With r²SCAN, against HSE06's band edges, we obtain for interstitial Ag in corundum-type Mg4Ta2O9 (P-3c1) a donor level below the CBM of 1.00 eV and a deepest defect transition level, from the nearer of the VBM and CBM of 1.74 eV.